Computed values

BaPt3Cu2 (P6/mmm), neutral Cu vacancy, 36-atom cell, from the pure elements / r2SCAN+SOC (remark: doubtful: it includes the strain energy of another functional's geometry) / formation energy 0.9 eV
Zr3Ni4Si4 (Immm, orthorhombic), V_Zr⁰ (12-fold site), 33 atoms per supercell, pure elements as reference / PBEsol / formation energy 4.5 eV
MgY2In9 (P4/mmm), neutral Y vacancy, 24-atom cell, from the pure elements / r2SCAN / formation energy 2.3 eV
Zr8ZnN4 (P-1, triclinic), V_Zr⁰ (site 1 of 2), 26 atoms per supercell, pure elements as reference / SevenNet-0 (machine-learned potential) / formation energy 2.5 eV
TiCu6Al6 (C2/m), neutral C interstitial, 26-atom cell, from the pure elements / vdW-DF-cx (remark: doubtful: it includes the strain energy of another functional's geometry) / formation energy 2.0 eV
Pt6NiZn2 (Fmmm), neutral Pt vacancy (next to 2 Ni, 8 Pt and 2 Zn), 27-atom cell, from the pure elements / HSE06 (remark: doubtful: it includes the strain energy of another functional's geometry) / formation energy -0.7 eV
ordered Ga0.5Al0.5As (Pm, monoclinic), V_Ga⁰ (site 3 of 3), 48 atoms per supercell, pure elements as reference / r2SCAN / formation energy 4.2 eV
Au12CuIn3 (P4/mmm, tetragonal), V_In⁰ (site 2 of 2), 32 atoms per supercell, pure elements as reference / BEEF-vdW (remark: doubtful: it includes the strain energy of another functional's geometry) / formation energy 0.1 eV
ordered Cd0.75Hg0.25Se (Pm, monoclinic), V_Se⁰ (site 1 of 4), 32 atoms per supercell, pure elements as reference / SevenNet-l3i5+D3(BJ) (machine-learned potential) / formation energy 2.0 eV
ScNi2Zn10 (P-1, triclinic), V_Zn⁰ (site 5 of 6), 26 atoms per supercell, pure elements as reference / TM (remark: doubtful: it includes the strain energy of another functional's geometry) / formation energy 1.6 eV
Mg2Zn4SeTe5 (P3m1, trigonal), Zn_Mg⁰ (site 1 of 2), 36 atoms per supercell, pure elements as reference / LDA (remark: doubtful: it includes the strain energy of another functional's geometry) / formation energy 1.3 eV
Cd5ZnS4Se2 (Pmm2, orthorhombic), V_Cd⁰ (next to 3 S and 1 Se), 24 atoms per supercell, pure elements as reference / SevenNet-0 (machine-learned potential) / formation energy 3.4 eV
AuAlS2 (R-3m), neutral Ar interstitial, 64-atom cell, from the pure elements / WC (remark: doubtful: it includes the strain energy of another functional's geometry) / formation energy 2.2 eV
Pd6Sb2P (P31m, trigonal), V_Pd⁰ (12-fold site), 27 atoms per supercell, pure elements as reference / HSE06 (remark: doubtful: it includes the strain energy of another functional's geometry) / formation energy 1.2 eV
La2SnI2 (P-3m1, trigonal), Ar_i⁰, 35 atoms per supercell, pure elements as reference / MS1 (remark: doubtful: it includes the strain energy of another functional's geometry) / formation energy 1.0 eV
YTl2BiS4 (P2/m), neutral Bi-on-Tl antisite (site 1 of 2), 32-atom cell, from the pure elements / PET-MAD-S 1.6 (machine-learned potential) / formation energy 2.0 eV
Mo6PtGa (Pm-3, cubic), Mo_Ga⁰, 32 atoms per supercell, pure elements as reference / r2SCAN-L (remark: doubtful: it includes the strain energy of another functional's geometry) / formation energy 1.4 eV
Ba3Sc2WO9 (P-3m1), neutral Sc vacancy, 30-atom cell, from the pure elements / r2SCAN / formation energy 14.0 eV
Sn5Ge3Si6 (P1), neutral Si vacancy (next to 1 Ge and 3 Si), 28-atom cell, from the pure elements / HSE06 (remark: doubtful: it includes the strain energy of another functional's geometry) / formation energy 2.5 eV
Cu3TaS3Te (R3m), neutral O interstitial, 32-atom cell, from the pure elements / r2SCAN / formation energy -0.7 eV
Pb3Sn3Se2Te4 (Cm), neutral Pb-on-Te antisite (site 2 of 4), 36-atom cell, from the pure elements / r2SCAN+rVV10 (remark: doubtful) / formation energy 1.8 eV
Ca3FeN3 (P63/m), neutral Fe vacancy, 28-atom cell, from the pure elements / r2SCAN+rVV10 / formation energy 4.1 eV
PtBr2I2 (P-1, triclinic), V_I⁰ (site 1 of 2), 30 atoms per supercell, pure elements as reference / r2SCAN+D3(BJ) / formation energy 2.1 eV
SnN2 (Pa-3, cubic), H_i⁰, tin-rich, 24 atoms/cell / SOGGA (remark: doubtful: it includes the strain energy of another functional's geometry) / formation energy 2.3 eV